## clean rutile TiO2(110), surface Ti atom (bonded to 5 O, and to Cl of the adsorbate; 0.9 Å below the adsorbate-free surface's top heavy atom) beside reacted MoO2Cl2 (split into ClMoO2 (on O and Ti) and Cl (on Ti)), 0.87 nm⁻² coverage
r2SCAN+rVV10 results
remark: other products may be lower
d_min(Ti–O): 1.94 Å
length of the longest titanium–oxygen bond: 2.29 Å
d(Ti–Cl_ads): 2.22 Å